Q: What does HSE06 give for a neutral Li-on-Ru antisite in Li2MgRuO4 (P2/m) (32-atom cell)?
A: The calculated widest gap near the Fermi level is 1.756 eV, the calculated gap between filled and empty levels is 1.756 eV, the net spin moment of the cell is 9 μB and the largest spin moment on one atom is 1.853 μB.

Task: estimate the OFR2 result for the (111) surface plane of L12 ScRh3 (4.5 Å film).
Answer: work function 4.43 eV

Task: estimate the r2SCAN result for a substitutional Pd impurity at the Ru site (Pd_Ru) in hexagonal Ru2B3 (P63/mmc) (3.57% Pd).
Answer: density of states within about 0.4 eV of the Fermi level 0.212 states/eV per atom

Task: estimate the PBEsol result for the (11-20) surface plane of rhombohedral CaLa2P (R-3m) (8.0 Å film).
Answer: work function 2.80 eV

Q: What does r2SCAN give for a substitutional C impurity at the N site (C_N) in orthorhombic YTiNO2 (I212121) (1 in 8)?
A: The lattice constant a is 5.460 Å, the lattice constant b is 5.507 Å, the lattice constant c is 7.692 Å, the mean distance from the doped site to its 2 nearest neighbours is 1.980 Å and the change in volume per atom is 0.757 %.

Q: What does r²SCAN+rVV10 give for a neutral vacancy on the Au sublattice (V_Au) in rhombohedral Au2GeSb (R-3m) (28-atom cell)?
A: The density of states within about 0.4 eV of the Fermi level is 0.424 states/eV per atom.

Task: estimate the PBEsol result for Hf3Zr2N4 (C2/m).
Answer: calculated band gap 0.00 eV

Task: estimate the r2SCAN result for a substitutional Cu impurity at the vanadium site (Cu_V) in orthorhombic VSe (Cmcm) (1 in 16).
Answer: lattice constant a 3.831 Å, lattice constant b 6.376 Å, lattice constant c 6.003 Å, mean distance from the doped site to its 6 nearest neighbours 2.639 Å and change in volume per atom -0.670 %

Q: What does LDA give for a neutral vacancy on the Cs sublattice (V_Cs) in orthorhombic CsHg2InTe4 (I222) (32-atom cell)?
A: The net spin moment of the cell is 0.969 μB and the largest spin moment on one atom is 0.104 μB.

Q: What does r²SCAN+D3(BJ) give for rhombohedral Ta2CSb2 (R-3m)?
A: The calculated band gap is 0.00 eV.

Task: estimate the LDA result for a neutral H interstitial defect (H_i) in tetragonal VCo8 (I4/mmm) (27-atom cell) (remark: doubtful).
Answer: density of states within about 0.4 eV of the Fermi level 1.323 states/eV per atom, spin polarisation near the Fermi level -41.24 %, net spin moment of the cell 27.18 μB and largest spin moment on one atom 1.293 μB

Task: estimate the PBEsol+DMFT result for tetragonal ScFeGe (I4/mmm).
Answer: largest lasting moment of a d shell in the paramagnet 0.328 μB and largest instantaneous moment of a d shell 1.734 μB

Q: What does r²SCAN+rVV10 give for monoclinic Hf8Co4SnSb3 (Cm)?
A: The formation energy is -0.46 eV per atom.

Q: What does r2SCAN give for KLaFe2O6 (P4/mmm)?
A: The density of states within about 0.4 eV of the Fermi level is 0.177 states/eV per atom and the largest spin moment on one atom is 3.304 μB.

Task: estimate the r2SCAN result for a neutral Al-on-As antisite (site 6 of 7) in Ga3Al5As7Sb (Cm) (32-atom cell) (remark: doubtful: the moment doesn't fit the electron count, so bands are partly filled on this k-mesh).
Answer: net spin moment of the cell 1.083 μB and largest spin moment on one atom 0.170 μB

Task: estimate the r2SCAN result for monoclinic MoRuNi (P21/m).
Answer: shortest distance between two atoms 2.533 Å

Task: estimate the HSE06 result for a neutral Ru-on-Ni antisite (Ru_Ni) (12-fold site) in hexagonal La6RuNi4Al3Sn (P-6m2) (30-atom cell) (remark: doubtful: the average over energy may be far from the value at the Fermi level itself, and can even change the other way).
Answer: density of states within about 0.4 eV of the Fermi level 0.641 states/eV per atom

Q: What does r2SCAN give for tetragonal SnInO4 (I-4m2)?
A: The density of states within about 0.4 eV of the Fermi level is 1.012 states/eV per atom.

As measured, Fe3Ga (Fm-3m) has an ordered moment of 2.18 μB (for Fe, 298 K, site D).
Q: What does PBEsol give for L12 Fe3Ga?
A: The density of states within about 0.4 eV of the Fermi level is 0.691 states/eV per atom, the spin polarisation near the Fermi level is -12.24 % and the largest spin moment on one atom is 2.342 μB.

Task: estimate the optB86b-vdW result for a 2D form of rhombohedral NiSe (R-3m) (1 layer) (remark: doubtful: it includes the strain energy of another functional's geometry).
Answer: formation energy -0.16 eV per atom

Task: estimate the HSE06 result for a neutral Mo-on-Al antisite (next to 4 Al, 2 Mo and 6 Ti) in Ti4MoAl3 (Cm) (32-atom cell, from the pure elements) (remark: doubtful: it includes the strain energy of another functional's geometry).
Answer: formation energy 0.97 eV

Q: What does r2SCAN give for Ta substituting for La in LaAu5 (P6/mmm) (1 in 6)?
A: The lattice constant a is 5.558 Å, the lattice constant c is 4.661 Å, the mean distance from the doped site to its 6 nearest neighbours is 2.861 Å and the change in volume per atom is -1.498 %.

Task: estimate the HSE06 result for tetragonal Ca2RuIr3Si4 (P-4m2).
Answer: density of states within about 0.4 eV of the Fermi level 0.349 states/eV per atom

Q: What does PBEsol give for the (100) surface of ZrPd6Au2 (C2/m) (8.4 Å film)?
A: The surface energy is 1.81 J/m².

Q: What does LDA give for the (001) surface plane of orthorhombic Ca3Ir2Zn3 (Cmcm) (14.8 Å film)?
A: The work function is 3.49 eV.

Q: What does r²SCAN+SOC give for a neutral Pd-on-Nb antisite (Pd_Nb) (site 2 of 4) in monoclinic Nb4IrPd3Si4 (Pm) (24-atom cell, from the pure elements) (remark: doubtful: it includes the strain energy of another functional's geometry)?
A: The formation energy is 0.98 eV.

Q: What does OFR2 give for a neutral vacancy on the Pt sublattice (V_Pt) (site 3 of 5) in tetragonal TiPt12In3 (P4/mmm) (32-atom cell)?
A: The density of states within about 0.4 eV of the Fermi level is 0.597 states/eV per atom.

Q: What does r²SCAN+D3(BJ)-ATM+SOC give for a neutral vacancy on the Te sublattice (V_Te) in rhombohedral La2TeH4 (R-3m) (49-atom cell, from the pure elements) (remark: doubtful: it includes the strain energy of another functional's geometry)?
A: The formation energy is 4.14 eV.

Task: estimate the r²SCAN+rVV10 result for orthorhombic Co6Fe3AlIn2 (Immm).
Answer: density of states within about 0.4 eV of the Fermi level 0.542 states/eV per atom, spin polarisation near the Fermi level -36.02 %, largest spin moment on one atom 3.039 μB and energy of mixing from Co2FeAl and Co2FeIn in the Fm-3m structure 8.920 meV/atom

Task: estimate the PET-OMAD-S (machine-learned potential) result for the (11-20) surface of Pt2Cu3Al2 (R3m) (4.1 Å film).
Answer: surface energy 1.78 J/m²

Q: What does PBEsol give for trigonal Ag2Cr2TiSe6 (P-31m)?
A: The volume is 20.0 Å³ per atom.

Q: What does r²SCAN+D3(BJ)-ATM give for As substituting for O (3-fold site) in ScIn2AlO6 (C2/m) (1 in 24) (remark: doubtful: it includes the strain energy of another functional's geometry)?
A: The substitution energy is 6.60 eV.